Calculated properties

When an S atom (bonded to H and C, and to Zr of the surface; donating an H bond to O) of intact adsorbed EtSH on bare, unpassivated (-111) surface of the monoclinic polymorph of ZrO2 (adsorption density 0.75 nm⁻²) is calculated with HSE06 ΔSCF on r2SCAN+rVV10 geometries (remark: its lab check passed, but had no case like this), the S 2p3/2 core ionization energy (relative to the vacuum level of the surface with no adsorbate, calibrated using one experimental peak) is 168.37 eV.
When an S atom (in F3S; bonded to 3 F, and to Ir of the surface) of reacted SF6 (split into F3S (on Ir) and 3 × F (on Ir)) on Ir(111) (clean surface) (adsorption density 0.98 nm⁻²) is calculated with r2SCAN ΔSCF on r2SCAN+rVV10 geometries (remark: its lab check passed, but had no case like this; other products may be lower), the Fermi-referenced S 2p3/2 XPS binding energy calibrated to a single measured peak is 168.11 eV.
We ran PBEsol ΔSCF on r2SCAN+rVV10 geometries on an S atom (bonded to 3 Co of the surface) of reacted H2S (split into S (on Co) and 2 × H (on Co)) on bare Co(0001) (coverage 1.19 per nm²) (remark: other products may be lower) and found that its Fermi-referenced S 2p3/2 XPS binding energy calibrated to a single measured peak is 161.12 eV.
We ran HSE06 ΔSCF on r2SCAN+rVV10 geometries on an S atom (bonded to 2 Si of the surface) of adsorbed atomic S on Si(100)-(2×1) with two H atoms per dimer, one at each end (adsorption density 0.85 nm⁻²) (remark: its lab check passed, but had no case like this; a bond of the surface opens) and found that its S 2p3/2 core ionization energy (relative to the vacuum level of the surface with no adsorbate, calibrated using one experimental peak) is 166.53 eV.
We ran RPBE ΔSCF on r2SCAN+rVV10 geometries on an S atom (bonded to H and C, and to 2 Ru of the surface) of intact adsorbed EtSH on bare Ru(0001) (coverage 0.99 per nm²) (remark: its lab check passed, but had no case like this; at best metastable, as a reacted form is lower) and found that its Fermi-referenced S 2p3/2 XPS binding energy calibrated to a single measured peak is 164.03 eV.
When an S atom (bonded to 2 H, and to Al of the surface; donating an H bond to O) of intact adsorbed H2S on bare a-Al2O3 (adsorption density 0.90 nm⁻²) is calculated with PBEsol ΔSCF on r2SCAN+rVV10 geometries (remark: its lab check passed, but had no case like this; one small patch, and a learned potential made the glass; at best metastable, as a reacted form is lower), the S 2p3/2 core ionization energy (relative to the vacuum level of the surface with no adsorbate, calibrated using one experimental peak) is 170.45 eV.
We ran RPBE ΔSCF on r2SCAN+rVV10 geometries on an S atom (bonded to C, and to Si and Ni of the surface) of intact adsorbed COS on clean NiSi(010) (Pnma setting, b the shortest axis) (adsorption density 0.89 nm⁻²) (remark: its lab check passed, but had no case like this; the thin slab distorts; the surface is metastable, as it has a lower form) and found that its Fermi-referenced S 2p3/2 XPS binding energy calibrated to a single measured peak is 162.34 eV.
We ran PBEsol ΔSCF on r2SCAN+rVV10 geometries on an S atom (bonded to H and C, and to 2 Mo of the surface) of intact adsorbed PhSH on bare Mo(110) (coverage 0.89 per nm²) (remark: its lab check passed, but had no case like this; at best metastable, as a reacted form is lower) and found that its Fermi-referenced S 2p3/2 XPS binding energy calibrated to a single measured peak is 164.12 eV.